DFT results

## hexagonal yttrium bismuth telluride (Y₁₀Bi₃Te₃) in P6̄2m, No. 189
r2SCAN+rVV10 results
nearest-neighbour bond length d(Y–Te): 3.06 angstrom
nearest-neighbour bond length d(Y–Bi): 3.09 angstrom
closest Y–Y contact distance: 3.09 angstrom

## tetragonal ordered YMg₀.₇₅Cd₀.₂₅ in P4/mmm, No. 123
r2SCAN results
nearest-neighbour bond length d(Y–Cd): 3.25 angstrom
nearest-neighbour bond length d(Y–Mg): 3.28 angstrom

## monoclinic Ga₂TeSeS in Cc, No. 9
r2SCAN+rVV10 results
nearest-neighbour bond length d(Ga–S): 2.34 angstrom
nearest-neighbour bond length d(Ga–Se): 2.44 angstrom
nearest-neighbour bond length d(Ga–Te): 2.53 angstrom

## Ti3RuIr2 in P4/mmm
r2SCAN results
nearest-neighbour bond length d(Ti–Ru): 2.63 angstrom
nearest-neighbour bond length d(Ti–Ir): 2.67 angstrom

## rhombohedral Ra₂SrPoO₆ in R3̄, No. 148
r2SCAN results
nearest-neighbour bond length d(Po–O): 2.05 angstrom
nearest-neighbour bond length d(Sr–O): 2.42 angstrom
nearest-neighbour bond length d(Ra–O): 2.89 angstrom

## monoclinic cesium yttrium scandium selenide (Cs₃Y₂ScSe₆) in C2/m, No. 12
r2SCAN+rVV10 results
nearest-neighbour bond length d(Sc–Se): 2.76 angstrom
nearest-neighbour bond length d(Y–Se): 2.87 angstrom
nearest-neighbour bond length d(Cs–Se): 3.52 angstrom

## tetragonal ordered KGa₀.₅Al₀.₅Te₂ in I4̄, No. 82
r2SCAN+rVV10 results
nearest-neighbour bond length d(Al–Te): 2.61 angstrom
nearest-neighbour bond length d(Ga–Te): 2.62 angstrom
nearest-neighbour bond length d(K–Te): 3.45 angstrom

## tetragonal intermetallic Sc₄Ru₃Ag in P4/mmm, No. 123
r2SCAN results
nearest-neighbour bond length d(Sc–Ru): 2.76 angstrom
nearest-neighbour bond length d(Sc–Ag): 2.85 angstrom

## monoclinic ordered Na₀.₅Li₀.₅PO₃ in C2/c, No. 15
r2SCAN results
nearest-neighbour bond length d(P–O): 1.48 angstrom
nearest-neighbour bond length d(Li–O): 1.92 angstrom
nearest-neighbour bond length d(Na–O): 2.23 angstrom

## tetragonal intermetallic HfFePt₂ in I4/mmm, No. 139
r2SCAN results
nearest-neighbour bond length d(Fe–Pt): 2.80 angstrom
nearest-neighbour bond length d(Hf–Pt): 2.80 angstrom

## SnSbSe3 in P21/m
r2SCAN+rVV10 results
nearest-neighbour bond length d(Sb–Se): 2.74 angstrom
nearest-neighbour bond length d(Sn–Se): 2.78 angstrom

## orthorhombic intermetallic Ca₂AuZn in Amm2, No. 38
r2SCAN results
nearest-neighbour bond length d(Au–Zn): 2.66 angstrom
nearest-neighbour bond length d(Ca–Zn): 3.13 angstrom
nearest-neighbour bond length d(Ca–Au): 3.15 angstrom